Computed values

When CoCdLiF<sub>6</sub> (C2/c, #15) is calculated with r²SCAN+U, the electron m* (∥ a) is 8.8 m_e and the m<sub>e</sub>* along b is 15 m_e.

When Zn<sub>4</sub>RbP<sub>3</sub> (P4/mmm, #123) is calculated with r²SCAN, the in-plane electron effective mass m*<sub>ab</sub> is 0.17 m_e and the c-axis electron effective mass is 37 m_e.

We ran r²SCAN+rVV10 on LaTl<sub>5</sub>Cl<sub>8</sub> (I-4, #82) and found that its in-plane electron effective mass m*<sub>ab</sub> is 3.6 m_e and its c-axis electron effective mass is 0.80 m_e.

When CuSe3O9 (Cc) is calculated with r²SCAN, the electron effective mass in a direction tilted 8 degrees from the a axis is 9.0 m_e, the effective mass of electrons at an angle of 8° to the normal of the ab plane is 9.7 m_e and the m<sub>e</sub>* along b is 12 m_e.

We ran r²SCAN+rVV10 on C3H13Cl2N3OPt (P-1) and found that its electron effective mass in a direction tilted 2 degrees from the a axis is 1.1 m_e, its effective electron mass at 2° to the b* axis is 10 m_e and its effective mass of electrons at an angle of 6° to the crystallographic c axis is 18 m_e.

We ran r²SCAN on Tl3MnSb2S6 (P-1) and found that its electron effective mass at 20° from [011] is 0.57 m_e, its effective electron mass at 3° to the a* axis is 2.2 m_e and its electron effective mass at 13° from [01−1] is 5.1 m_e.

We ran r²SCAN+rVV10 on Tl3Nd2ErSe6 (C2/m) and found that its electron effective mass in a direction tilted 2 degrees from the a axis is 0.52 m_e, its m<sub>e</sub>* along b is 0.69 m_e and its effective mass of electrons at an angle of 2° to the normal of the ab plane is 4.2 m_e.

We ran r²SCAN on LiZn(CO3)(OH) (Pmn21) and found that its m<sub>e</sub>* along b is 0.51 m_e, its electron m* (∥ a) is 0.55 m_e and its c-axis electron effective mass is 0.68 m_e.

We ran r²SCAN+U on SrMo(BO3)2 (R-3) and found that its in-plane electron effective mass m*<sub>ab</sub> is 2.2 m_e and its c-axis electron effective mass is 6.8 m_e.

When KAtBr<sub>2</sub> (R-3m, #166) is calculated with r²SCAN+rVV10, the in-plane electron effective mass m*<sub>ab</sub> is 1.7 m_e and the c-axis electron effective mass is 0.29 m_e.

We ran r²SCAN+rVV10 on C<sub>18</sub>H<sub>16</sub>Cl<sub>2</sub>N<sub>4</sub>O<sub>2</sub>S<sub>2</sub> (P-1, #2) and found that its electron effective mass at 4° from [10−1] is 1.1 m_e, its electron effective mass at 26° from [1−11] is 6.6 m_e and its effective electron mass at 20° to the b* axis is 18 m_e.

We ran r²SCAN+rVV10 on CuC<sub>4</sub>ONH<sub>7</sub>Cl (C2/m, #12) and found that its effective mass of electrons at an angle of 9° to the normal of the ab plane is 2.5 m_e, its m<sub>e</sub>* along b is 3.4 m_e and its electron effective mass in a direction tilted 9 degrees from the a axis is 11 m_e.

We ran r²SCAN on CsSbF<sub>4</sub> (cesium tetrafluoroantimonate) (Pbam, #55) and found that its c-axis electron effective mass is 1.1 m_e, its m<sub>e</sub>* along b is 4.1 m_e and its electron m* (∥ a) is 9.1 m_e.

We ran r²SCAN+rVV10 on CHO (P-1) and found that its effective mass of electrons at an angle of 22° to the crystallographic b axis is 2.6 m_e, its electron effective mass at 8° from [01−1] is 4.0 m_e and its effective electron mass at 10° to the a* axis is 7.9 m_e.

We ran r²SCAN on Pb<sub>10</sub>O<sub>13</sub>B<sub>3</sub>I<sub>3</sub> (Cc, #9) and found that its effective electron mass at 13° to the a* axis is 0.67 m_e and its electron effective mass perpendicular to that direction is 0.45 m_e.

When C32H37BrO5 (P1) is calculated with r²SCAN+rVV10, the electron effective mass in a direction tilted 6 degrees from the a axis is 8.5 m_e and the effective mass of electrons at an angle of 22° to the crystallographic b axis is 38 m_e.

We ran r²SCAN+U on Mn<sub>2</sub>V<sub>3</sub>SbP<sub>6</sub>O<sub>24</sub> (P1, #1) and found that its effective mass of electrons at an angle of 2° to the crystallographic b axis is 28 m_e.

When K3LiPtO4 (C2/c) is calculated with r²SCAN, the electron m* (∥ a) is 14 m_e and the m<sub>e</sub>* along b is 18 m_e.

When Fr2MnPo2 (Ibam) is calculated with r²SCAN+rVV10, the c-axis electron effective mass is 0.21 m_e, the electron m* (∥ a) is 0.22 m_e and the m<sub>e</sub>* along b is 0.22 m_e.

We ran r²SCAN+rVV10 on SnU<sub>3</sub>K<sub>2</sub>S<sub>8</sub> (R3m, #160) and found that its in-plane electron effective mass m*<sub>ab</sub> is 2.2 m_e.

We ran r²SCAN+rVV10 on Cs2Ca2NpS6 (C2/m) and found that its m<sub>e</sub>* along b is 2.1 m_e, its electron effective mass m* parallel to the reciprocal axis a* is 5.0 m_e and its c-axis electron effective mass is 13 m_e.

We ran r²SCAN+rVV10 on NpAc<sub>2</sub>Rb<sub>3</sub>S<sub>6</sub> (C2/m, #12) and found that its m<sub>e</sub>* along b is 0.58 m_e, its effective electron mass at 6° to the a* axis is 0.61 m_e and its effective mass of electrons at an angle of 6° to the crystallographic c axis is 0.70 m_e.

When CsSi3O6(OH) (P212121) is calculated with r²SCAN, the c-axis electron effective mass is 0.48 m_e, the m<sub>e</sub>* along b is 0.50 m_e and the electron m* (∥ a) is 0.50 m_e.

When Ga<sub>2</sub>PdNiTi<sub>2</sub>Li<sub>2</sub> (P-4m2, #115) is calculated with r²SCAN, the in-plane electron effective mass m*<sub>ab</sub> is 2.5 m_e and the c-axis electron effective mass is 1.1 m_e.

When ordered BaTe<sub>0.75</sub>S<sub>0.25</sub> (Pmmm, #47) is calculated with r²SCAN+rVV10, the m<sub>e</sub>* along b is 0.40 m_e, the electron m* (∥ a) is 0.43 m_e and the c-axis electron effective mass is 0.45 m_e.

We ran r²SCAN on TaBa<sub>3</sub>N<sub>3</sub>Cl<sub>2</sub> (P6<sub>3</sub>cm, #185) and found that its in-plane electron effective mass m*<sub>ab</sub> is 2.6 m_e and its c-axis electron effective mass is 0.62 m_e.

When Rb4FeS4 (P42/nmc) is calculated with r²SCAN+rVV10, the in-plane electron effective mass m*<sub>ab</sub> is 3.8 m_e and the c-axis electron effective mass is 3.0 m_e.

When Lu<sub>2</sub>CsF<sub>8</sub> (Cmmm, #65) is calculated with r²SCAN, the c-axis electron effective mass is 1.7 m_e.

We ran r²SCAN+U+rVV10 on FePbTl<sub>2</sub>Br<sub>6</sub> (P-1, #2) and found that its effective electron mass at 10° to the b* axis is 1.3 m_e, its effective mass of electrons at an angle of 10° to the crystallographic c axis is 1.6 m_e and its electron effective mass in a direction tilted 7 degrees from the a axis is 1.9 m_e.

We ran r²SCAN on K2SrCr2O8 (R-3m) and found that its in-plane electron effective mass m*<sub>ab</sub> is 4.5 m_e and its c-axis electron effective mass is 4.5 m_e.

When EuPRbSe4 (No. 11) is calculated with r²SCAN+rVV10, the m<sub>e</sub>* along b is 0.72 m_e, the electron effective mass at 11° from [10−1] is 1.1 m_e and the electron effective mass at 8° from [101] is 1.6 m_e.

We ran r²SCAN+rVV10 on GaScBa<sub>2</sub>Te<sub>5</sub> (Cmc2<sub>1</sub>, #36) and found that its electron m* (∥ a) is 0.16 m_e, its c-axis electron effective mass is 0.33 m_e and its m<sub>e</sub>* along b is 2.3 m_e.